Calculated properties

## 2×1-reconstructed (100) face of silicon with one hydrogen atom chemisorbed on every dimer atom, band of the Si-H stretch of SiH bonded to three Si (2 modes per cell) at the reacting site after the step Si-H* + Si(nPr)Cl3 → Si-Si(nPr)Cl2* + HCl, 1.2 nm² per periodic cell
r2SCAN+rVV10 results
remark: the product may have lower forms
harmonic wavenumber of the lowest mode in the band: 2174 cm⁻¹
max. harmonic freq. in the band: 2179 cm⁻¹

## α-cristobalite SiO2(101) with 4.9 single silanols per nm², band of the bend of CH bonded to two C and Hf (mixed with the C-C stretch of CH bonded to two C and Hf; the 4th highest in wavenumber of 6 such; 2 modes per cell) at the reacting site after the step O-Hf(C5H5)(NMe2)2* → O-HfH(C5H5)(NMe2)* + MeN=CH2 (earlier: HfCp(NMe2)3 binds at O-H and loses NMe2 as HNMe2), 1.6 nm² cell
r2SCAN+rVV10 results
remark: such values missed their lab check in r2SCAN+rVV10; the product may have lower forms
harmonic wavenumber of the lowest mode in the band: 1027 cm⁻¹
max. harmonic freq. in the band: 1033 cm⁻¹